Computed values

TbRu2Si2 [#139] / DFT (r2SCAN) / reflectance (450 nm): 37 % / reflectance (550 nm): 46 % / reflectance (633 nm): 47 % / reflectance (650 nm): 46 %
V3S4 [#12] / DFT (r2SCAN) / reflectance (450 nm): 31 % / reflectance (550 nm): 31 % / reflectance (633 nm): 35 % / reflectance (650 nm): 35 %